Q: What does PBEsol on rescaled r2SCAN geometries give for a free-standing 0.46 nm thick (111) film of Mo3Si (Pm-3n) (7 atomic layers, both faces Si-terminated) (remark: this method missed its lab check on elements' work functions)?
A: The work function is 4.18 eV.

Task: estimate the CCSD(T)//ωB97X-D3(BJ) result for gaseous RuI2(CO) (name: carbonyldiiodoruthenium) (remark: not checked against measurements).
Answer: vertical ionization energy 8.56 eV and adiabatic electron affinity 3.39 eV